When an Al atom (bonded to C and 2 Cl, and to 2 Ru and Al of the surface) of intact adsorbed AlMeCl2 on bare RuAl(110) (coverage 1.00 per nm²) is calculated with RPBE ΔSCF on r2SCAN+rVV10 geometries (remark: its lab check passed, but had no case like this; at best metastable, as a reacted form is lower), the Al 2p3/2 CLS relative to the substrate component is 1.51 eV.
When an O atom (bonded to 2 In, 1 Ga and 1 Zn at 1.93 to 2.22 Å) in non-crystalline InGaZnO₄ formed by cooling at 3 kelvin per picosecond (melt-quench model no. 2, without defects) is calculated with r2SCAN (remark: such values missed their lab check; a learned potential made the glass), the nuclear quadrupole coupling constant C_Q of ¹⁷O is 2.38 MHz and the EFG tensor asymmetry is 0.51.
When diffusion of the Si vacancy along the coincidence interface of tetragonal MoSi2(110) with Ta-terminated WC-type TaN(0001) (matched at 4:9 surface cells, rotated by 0.1°, TaN strained by 2.8% and 2.5%) is calculated with PBEsol (remark: the same calculation in r2SCAN missed its lab check; an idealized interface), the barrier height for diffusive migration along [1̄11] is 1.22 eV, the migration energy barrier for the in-plane direction perpendicular to [1̄11] is 1.47 eV, the excess migration barrier over bulk for the easiest direction is 0.64 eV and the migration barrier in the easiest direction minus the bulk's, plus the segregation energy is -1.17 eV.
When B2 ZrRu (space group Pm-3m) is calculated with RPBE + Boltzmann transport with electron-phonon scattering (remark: the same calculation in r2SCAN missed its lab check on Hall coefficients for a constant mean free path), the weak-field ordinary Hall coefficient at 295 K is 10.6 ×10⁻¹⁰ m³/C and the phonon-limited Hall mobility μ_H at 295 K is 150 cm² V⁻¹ s⁻¹.
We ran rev-vdW-DF2 on CFO on the (111) surface of rhodium and found that its net Bader charge of the adsorbate is -0.37 e, its ΔΦ (after minus before adsorption) at one adsorbate per 1.01 nm² is 0.23 eV and its largest harmonic frequency of the adsorbed species is 1438 cm⁻¹.
When the formation of the SnI₃⁺/I⁻ ion pair in electron collisions with free SnI₄ molecules is calculated with ωB97M-V//ωB97X-D3(BJ) (remark: not checked against measurements), the 0 K thermochemical limit for the reaction is 7.02 eV.
We ran harmonic transition-state theory on rev-vdW-DF2 on CH₃CH₂CH₂C(ads) → CH₃CH₂CHC(ads) + H(ads) on the Ni(111) surface (remark: this method missed its lab check on barriers) and found that its base-10 logarithm of the forward reaction rate constant in s⁻¹ at 200 °C is 6.1, its base-10 logarithm of the forward reaction rate constant in s⁻¹ at 300 °C is 7.3, its base-10 logarithm of the forward reaction rate constant in s⁻¹ at 400 °C is 8.2 and its log10 of the reverse rate coefficient in s⁻¹ per surface site at 300 °C, for unit coverages of the reacting species is 6.9.
We ran r2SCAN-D4//ωB97X-D3(BJ) on the gas-phase ion-pair formation e⁻ + InBr3(thf) → InBr2(thf)⁺ + Br⁻ + e⁻ (thf: tetrahydrofuran) (remark: not checked against measurements) and found that its 0 K thermochemical limit for the reaction is 6.75 eV.
We ran optB88-vdW//r2SCAN+rVV10 on PCl3 adsorbed on a-Si₂N₂O with NH₂, OH and NH surface densities of 1.7, 3.4 and 3.4 nm⁻² (in-plane cell area 1.18 nm²) (remark: not checked against measurements; one patch of a glass that a learned potential made; the slab has a lower form) and found that its adsorption energy of the intact molecule, negative when bound is -0.67 eV.
We ran PBEsol on rutile TiO2 with 2 Al for Ti and 1 O vacancy in 16 formula units (lowest arrangement found, (100) film at -1% biaxial strain, space group Cm, the ideal rutile cell's axes) (remark: not checked against measurements; the rutile cell can't hold a distortion that may lower it) and found that its unit cell parameter a is 4.634 Å, its unit-cell dimension b is 4.534 Å, its c-axis lattice constant is 2.904 Å, its volume per f.u. is 30.50 Å^3 and its largest cell-angle deviation Δθ_max from 90° is 1.1 degrees.
We ran B3LYP-D4/C-PCM on the third transition state in the aqueous cleavage of the Ti-O bond of Ti(OH)3-OTi(OH)3 (a cluster model of TiO2) by HO2⁻ (keeping its O-O bond) (3 further explicit waters, etchant at 1 mol/L, a path on which the metal first binds the new group; at this point: Ti-O forms and 2 H transfers) and found that its length of the Ti–O bond to the leaving group is 1.781 Å, its absolute value of the imaginary frequency is 614 cm⁻¹, its r(Ti–O, forming) is 2.023 Å and its angle between the incoming and leaving groups at the reaction center is 103 degrees.
When TiI₄ precursor or reactant on a fluorinated α-Al₂O₃(0001) surface with 15.3 bridging fluorine atoms per nm² (associative (non-dissociative) adsorption at 0.73 nm⁻²) is calculated with RPBE-D3//r2SCAN+rVV10 (remark: not checked against measurements), the adsorption energy (negative if bound) is -0.52 eV.